{"formula": "a-In-Zn-O (cation ratio In:Zn = 5:1)", "case": "In atom (bonded to 5 O; to 6 O without the defect; 3.20 Å from the defect) at interstitial H (charge -1; as a hydroxyl; nearest metals Zn at 2.4 Å, In at 2.6 Å, In at 2.9 Å, In at 3.0 Å and In at 3.0 Å)", "xc": "DFT (r2SCAN)", "remark": "such values missed their lab check, which had only other elements; a learned potential made the glass; the structure isn't a minimum in HSE06; it may ionize in a larger cell; metals trap two of the electrons, and in HSE06 such forms are almost never as stable as charge +1; includes a lasting rearrangement of the glass", "C_Q (e²qQ/h) of ¹¹⁵In [MHz]": 196, "quadrupolar asymmetry": 0.36}
{"formula": "O vacancy in amorphous In-Ga-Sn-Zn oxide (In:Ga:Sn:Zn = 2:1:1:2)", "case": "sample of 24 electron-trapping sites, Fermi energy at the conduction band edge", "xc": "HISS", "remark": "a learned potential made the glass; not checked against measurements", "fraction of sites for which q = +2 is the stable charge state [%]": 54, "fraction of sites for which q = 0 is the stable charge state [%]": 46}
{"formula": "Co", "sg": "Fm-3m, No. 225", "case": "atomic hydrogen adsorbed on the (111) surface, (332) stepped surface, unreconstructed, close-packed B-type step with triangular microfacet, terrace width 11.3 Å, H in the step hcp site, 7.3 Å of step per H, coordination 2 terrace Co + 1 step-edge Co", "xc": "DFT (PBEsol)", "remark": "not checked against measurements", "energy relative to the most stable terrace site [eV]": 0.06}
{"formula": "NbAl3", "sg": "I4/mmm", "case": "D022 structure, in shear on (110) along [1-10], other stresses relaxed", "xc": "DFT (r2SCAN)", "remark": "past the first instability in r2SCAN", "lowest phonon frequency at 19.2% shear strain (small-supercell wavevectors, translational modes excluded, negative if imaginary) [THz]": -1.87}
{"formula": "WSSe/WSSe bilayer whose lower layer has its Se side up and upper layer its Se side down (S-W-Se then Se-W-S from the bottom), sliding from AbA BcB to AbA CaC", "case": "out-of-plane pressure of 1 GPa, stacking labeled bottom to top, anions in uppercase", "xc": "DFT (LDA)", "remark": "not checked against measurements", "C11 (2D, monolayer) [N/m]": 145.8, "C12 (2D, monolayer) [N/m]": 27.4}
{"formula": "a-InGaZnO (In:Ga:Zn = 5:1:3)", "case": "In atom (bonded to 6 O; 2.68 Å from the defect) at interstitial H (charge +1; as a hydroxyl; nearest metals Zn at 2.6 Å, In at 2.6 Å, In at 2.7 Å, In at 2.7 Å and In at 2.8 Å)", "xc": "HSE06 on r²SCAN geometries", "remark": "such values missed their lab check, which had only other elements; a learned potential made the glass", "C_Q (e²qQ/h) of ¹¹⁵In [MHz]": 125}
{"formula": "Co at the coherent interface of Rh(111) with Ru(0001)", "case": "one solute atom per 0.75 nm², matched at 1:1 surface cells, rotated by 0°, Ru strained by -0.6% and -0.6%", "xc": "DFT (r2SCAN)", "remark": "not checked against measurements; an idealized interface, with no sites tried inside the Ru; the host has moments that may be an artifact; the conductor would break within itself first", "E_seg^FS, solute from a bulk substitutional site in Rh to the Rh fracture surface (negative = binding) [eV]": -0.27}
{"formula": "BN", "sg": "F-43m, No. 216", "case": "Ni substituting for B, charge -1, spin 1, about Cs symmetry, nucleus: B with 4 N at 1.50 to 1.59 Å, 2.54 Å from the atom with the most spin, mean of 2 alike", "xc": "hybrid DFT (HSE06)", "remark": "in a test radical the isotropic part was over 25% off the all-electron value", "smallest-magnitude principal value of the ¹¹B hyperfine tensor [MHz]": 1.59, "¹¹B principal hyperfine component A_2 (intermediate in magnitude) [MHz]": 1.95, "largest-magnitude principal value of the ¹¹B hyperfine tensor [MHz]": 5.54, "core-polarization contribution to the ¹¹B isotropic hyperfine coupling constant [MHz]": -0.03}